Task: estimate the DFT-HSE06 result for tetragonal Ca4Sn2N (I4_1/amd, No. 141).
Answer: average DOS within approximately ±0.4 eV of the Fermi level 0.389 states/eV per atom

Q: What does DFT-HSE06 give for Pd6Ga8Al (R-3)?
A: The average DOS within approximately ±0.4 eV of the Fermi level is 0.214 states/eV per atom.

Task: estimate the r²SCAN+rVV10 result for Au(Li) (next to 4 Li and 4 Ni) in cubic Li2NiIn (F-43m, No. 216) (substituted fraction x = 1/16).
Answer: average DOS within approximately ±0.4 eV of the Fermi level 0.435 states/eV per atom

Q: What does DFT-r2SCAN give for V(Mn)× in tetragonal WMn2Pt9 (P4/mmm, No. 123) (24-site supercell)?
A: The average DOS within approximately ±0.4 eV of the Fermi level is 0.757 states/eV per atom, the spin polarization around the Fermi energy is 15.86 %, the total magnetic moment per cell is 14.75 Bohr magnetons and the largest local spin magnetic moment μ_spin is 4.159 Bohr magnetons.

Task: estimate the DFT-HSE06 result for Ir(Pt)× (site 2 of 2) in tetragonal La8IrPt5 (I-4, No. 82) (28-site supercell).
Answer: average DOS within approximately ±0.4 eV of the Fermi level 0.662 states/eV per atom

Q: What does HISS give for Cu(Co) (next to 4 B, 2 Co and 9 Fe) in orthorhombic Fe3Co4NiB4 (Amm2, No. 38) (substituted fraction x = 1/12)?
A: The average DOS within approximately ±0.4 eV of the Fermi level is 0.203 states/eV per atom, the spin polarization around the Fermi energy is 6.07 %, the total magnetic moment per cell is 44.22 Bohr magnetons and the largest local spin magnetic moment μ_spin is 3.089 Bohr magnetons.

Q: What does DFT-HSE06 give for Zn(Ge) in cubic Ti4Co7Ge6 (Im-3m, No. 229) (substituted fraction x = 1/12)?
A: The average DOS within approximately ±0.4 eV of the Fermi level is 0.123 states/eV per atom.

Task: estimate the r²SCAN+rVV10 result for Mo(Au) in A15 Nb3Au (substituted fraction x = 1/8).
Answer: average DOS within approximately ±0.4 eV of the Fermi level 1.031 states/eV per atom

Q: What does mBEEF give for W(Zr) in rhombohedral Zr3O (R-3c, No. 167) (W doping level: 4.17%)?
A: The average DOS within approximately ±0.4 eV of the Fermi level is 0.595 states/eV per atom.

Q: What does HISS give for V(Au)× in tetragonal AuGeAs2 (I-42d, No. 122) (32-site supercell)?
A: The average DOS within approximately ±0.4 eV of the Fermi level is 0.380 states/eV per atom.

Task: estimate the DFT-r2SCAN result for monoclinic Co6Ga2Al4ZnIn (C2/m, No. 12).
Answer: average DOS within approximately ±0.4 eV of the Fermi level 0.433 states/eV per atom, spin polarization around the Fermi energy 16.36 %, largest local spin magnetic moment μ_spin 0.489 Bohr magnetons and mixing enthalpy with respect to C2/m Co3GaAl2In and C2/m Co3GaAl2Zn 6.671 meV/atom

Task: estimate the DFT-PBEsol result for O(N) in tetragonal Sc2TiSnN (P4/mmm, No. 123) (substituted fraction x = 1/6).
Answer: average DOS within approximately ±0.4 eV of the Fermi level 0.824 states/eV per atom

Q: What does DFT-PBEsol give for a neutral Ru-on-Co antisite (next to 9 Co and 3 Ru) in RuCo3 (P-6m2) (36-atom cell)?
A: The average DOS within approximately ±0.4 eV of the Fermi level is 1.145 states/eV per atom, the spin polarization around the Fermi energy is -10.40 %, the total magnetic moment per cell is 34.01 Bohr magnetons and the largest local spin magnetic moment μ_spin is 1.672 Bohr magnetons.

Q: What does EV93 give for Li substituting for Au in MgAu2Sn (P4/mmm) (1 in 16)?
A: The average DOS within approximately ±0.4 eV of the Fermi level is 0.341 states/eV per atom.

Task: estimate the DFT-PBEsol result for V(Ag)× in rhombohedral Pd4Ag (R-3m, No. 166) (35-site supercell).
Answer: average DOS within approximately ±0.4 eV of the Fermi level 1.468 states/eV per atom

Task: estimate the SG4 result for Re(Si) in tetragonal Zr2Si (I4/mcm, No. 140) (Re doping level: 25%).
Answer: average DOS within approximately ±0.4 eV of the Fermi level 0.871 states/eV per atom

Q: What does DFT-r2SCAN give for Si(Sn) (next to 3 Au and 1 Sb) in orthorhombic Au2Sn2Sb (Cmc2_1, No. 36) (substituted fraction x = 1/12)?
A: The average DOS within approximately ±0.4 eV of the Fermi level is 0.376 states/eV per atom.

Task: estimate the r²SCAN+D3(BJ) result for rhombohedral Zn3Al4Ga (R-3m, No. 166).
Answer: average DOS within approximately ±0.4 eV of the Fermi level 0.316 states/eV per atom

Q: What does DFT-HSE06 give for Co(Ir) in L12 NbIr3 (Co doping level: 8.33%)?
A: The average DOS within approximately ±0.4 eV of the Fermi level is 0.259 states/eV per atom.

Task: estimate the rVV10 result for Mg(In) (3-fold site) in rhombohedral In3Se4 (R-3m, No. 166) (substituted fraction x = 1/12).
Answer: average DOS within approximately ±0.4 eV of the Fermi level 0.161 states/eV per atom

Q: What does WC give for monoclinic Sc4AsTe3Se (Cm, No. 8)?
A: The average DOS within approximately ±0.4 eV of the Fermi level is 0.417 states/eV per atom.

Q: What does HISS give for a neutral Si vacancy (next to 6 Hf and 3 Pd) in HfPdSi (P21/m) (36-atom cell)?
A: The average DOS within approximately ±0.4 eV of the Fermi level is 0.260 states/eV per atom.

Q: What does DFT-r2SCAN give for orthorhombic Ni4Cu4AlIn5 (Amm2, No. 38)?
A: The average DOS within approximately ±0.4 eV of the Fermi level is 0.377 states/eV per atom and the mixing enthalpy with respect to I4mm Ni2Cu2Al3 and I4mm Ni2Cu2In3 is 23.17 meV/atom.

Task: estimate the BEEF-vdW result for monoclinic Pd5Ge (C2/m, No. 12).
Answer: average DOS within approximately ±0.4 eV of the Fermi level 0.708 states/eV per atom